Simulation summary

Formula; Space group; Functional; Result
RaPt2O6; P-31m; DFT-r2SCAN; "Pt 5d orbital occupancy per atom 7.3; EF-referenced center of mass of the occupied Pt 5d partial DOS -4.56 eV; O 2p orbital occupancy per atom 4.9; EF-referenced center of mass of the occupied O 2p partial DOS -3.49 eV"
La3Ag4Au4; Immm; DFT-r2SCAN; "La 5d orbital occupancy per atom 2.2; EF-referenced center of mass of the occupied La 5d partial DOS -2.58 eV; La 4f orbital occupancy per atom 0.2; EF-referenced center of mass of the occupied La 4f partial DOS -2.34 eV; Ag 4d orbital occupancy per atom 9.8; EF-referenced center of mass of the occupied Ag 4d partial DOS -4.89 eV"
Ba₂Ge₂IrRu; No. 115; r²SCAN+rVV10; "Ba 5p orbital occupancy per atom 5.9; EF-referenced center of mass of the occupied Ba 5p partial DOS -14.03 eV; Ru 4d orbital occupancy per atom 7.6; EF-referenced center of mass of the occupied Ru 4d partial DOS -2.19 eV; Ir 5d orbital occupancy per atom 8.2; EF-referenced center of mass of the occupied Ir 5d partial DOS -2.97 eV"
gold(II) sulfate; No. 2; r²SCAN+rVV10; "Au 5d orbital occupancy per atom 9.2; Au 5d-band center vs. VBM (occupied states) -2.98 eV; S 3p orbital occupancy per atom 1.3; S 3p-band center vs. VBM (occupied states) -7.95 eV; O 2p orbital occupancy per atom 4.8; O 2p-band center vs. VBM (occupied states) -4.96 eV"
Ba₃O₉PbTa₂; No. 164; DFT-r2SCAN; "Ba 5p orbital occupancy per atom 5.9; Ba 5p-band center vs. VBM (occupied states) -12.12 eV; Pb 6s orbital occupancy per atom 1.8; Pb 6s-band center vs. VBM (occupied states) -5.60 eV; Pb 6p orbital occupancy per atom 0.9; Pb 6p-band center vs. VBM (occupied states) -4.27 eV"
KBa3TaO6; R-3c; DFT-r2SCAN; "K 3p orbital occupancy per atom 6.0; K 3p-band center vs. VBM (occupied states) -11.97 eV; Ba 5p orbital occupancy per atom 5.9; Ba 5p-band center vs. VBM (occupied states) -10.66 eV; Ta 5d orbital occupancy per atom 2.4; Ta 5d-band center vs. VBM (occupied states) -2.69 eV"
Hf₄In₃N₃Zr₂; No. 15; DFT-r2SCAN; "In 5p orbital occupancy per atom 2.2; EF-referenced center of mass of the occupied In 5p partial DOS -3.06 eV; N 2p orbital occupancy per atom 4.0; EF-referenced center of mass of the occupied N 2p partial DOS -5.79 eV"
K2MnCl2F2; I4/mmm; r²SCAN+U; "F 2p orbital occupancy per atom 5.8; F 2p-band center vs. VBM (occupied states) -3.77 eV"
silver zinc pyrophosphate; No. 136; DFT-r2SCAN; "O 2p orbital occupancy per atom 5.1; O 2p-band center vs. VBM (occupied states) -3.82 eV"
Ge₂InSe₃Y₆; No. 12; r²SCAN+rVV10; "Y 4d orbital occupancy per atom 2.0; EF-referenced center of mass of the occupied Y 4d partial DOS -2.66 eV; In 5s orbital occupancy per atom 1.2; EF-referenced center of mass of the occupied In 5s partial DOS -5.51 eV; In 5p orbital occupancy per atom 2.3; EF-referenced center of mass of the occupied In 5p partial DOS -1.26 eV"
CrS₂Tl; No. 160; DFT-r2SCAN; "Tl 6s orbital occupancy per atom 1.8; Tl 6s-band center vs. VBM (occupied states) -5.39 eV; Tl 6p orbital occupancy per atom 1.0; Cr 3d orbital occupancy per atom 4.7; Cr 3d-band center vs. VBM (occupied states) -2.56 eV; S 3p orbital occupancy per atom 4.7"
TiInBi; Fddd; DFT-r2SCAN; "Ti 3d orbital occupancy per atom 3.0; EF-referenced center of mass of the occupied Ti 3d partial DOS -1.35 eV; In 5s orbital occupancy per atom 1.3; EF-referenced center of mass of the occupied In 5s partial DOS -5.19 eV; In 5p orbital occupancy per atom 2.0; EF-referenced center of mass of the occupied In 5p partial DOS -2.73 eV"
LaO₅Rh₂; No. 62; DFT-r2SCAN; "O 2p orbital occupancy per atom 4.8; EF-referenced center of mass of the occupied O 2p partial DOS -4.03 eV"
SbSc₄SeTe₂; No. 10; DFT-r2SCAN; "Te 5s orbital occupancy per atom 1.7; EF-referenced center of mass of the occupied Te 5s partial DOS -12.59 eV; Te 5p orbital occupancy per atom 4.7; EF-referenced center of mass of the occupied Te 5p partial DOS -4.19 eV; Se 4p orbital occupancy per atom 4.7; EF-referenced center of mass of the occupied Se 4p partial DOS -5.31 eV"
Cd2OBrF; C2/m; DFT-r2SCAN; "Cd 4d orbital occupancy per atom 10; Cd 4d-band center vs. VBM (occupied states) -6.55 eV; O 2p orbital occupancy per atom 5.3; O 2p-band center vs. VBM (occupied states) -1.17 eV; Br 4p orbital occupancy per atom 5.6; Br 4p-band center vs. VBM (occupied states) -2.02 eV"
GaLa₂Ni₄Sn₃; No. 115; DFT-r2SCAN; "Ga 4s orbital occupancy per atom 1.3; EF-referenced center of mass of the occupied Ga 4s partial DOS -6.23 eV; Ga 4p orbital occupancy per atom 2.2; EF-referenced center of mass of the occupied Ga 4p partial DOS -2.77 eV; Sn 5s orbital occupancy per atom 1.4; EF-referenced center of mass of the occupied Sn 5s partial DOS -7.72 eV"